Calculated properties

compound	space group	method	v_t (polycrystal) [km/s]	elastic Debye temperature θ_D [K]
ordered Mg0.75Hg0.25Te	P-43m	r²SCAN	1.693	174.5
KSnH	P21/m	vdW-DF-C09	1.765	196.0
ordered Cd0.6Zn0.4Te	Imm2	PBEsol	1.724	182.2
Ge2O3	P21/c	PBEsol	3.539	528.0
Ca2AgMg	Amm2	PBEsol	1.936	211.2
Ca6Mg3AgAu2	Cmmm	PET-OMAD-S (machine-learned potential)	2.010	224.2
K2O	Pnma	PBEsol	2.195	269.9
CaLaIrCu	Amm2	PBEsol	1.912	224.9
Fe3As2	P-3m1	PBEsol	2.746	393.1
PbGe2Si5	Pmm2	HSE06	3.489	405.2
Cd4Zn2Se2TeS3	P1	PET-MAD-S 1.6 (machine-learned potential)	1.920	217.4
TlPS2TeSe	P1	PBEsol	1.369	150.0
Ti3Zn2CuGa6	C2/m	HSE06	3.329	447.0
Ca4Pt2FeNiN2	I4/mmm	MACE-MPA-0 (machine-learned potential)	2.689	342.7
In5AlP2As4	R3	PBEsol	2.414	270.0
Ta5Fe	P4/mmm	PBEsol	2.071	273.1
YSc3Ga2N6	P2/m	PBEsol	4.601	678.5
Ag2HPS4	P1	r²SCAN	1.635	201.4
NbNiSi2	P4/nmm	PBEsol	4.260	590.5
Cd2Mg2STe3	Amm2	PBEsol	1.713	182.7
Al4NP3	R3m	HSE06	4.378	557.6
Cu2ZnTiS2Se2	Fmm2	PBEsol	1.898	236.5
SrAg2SiS4	I222	PBEsol	2.071	250.5
AgBi3O6	P2/m	PBEsol	1.849	250.4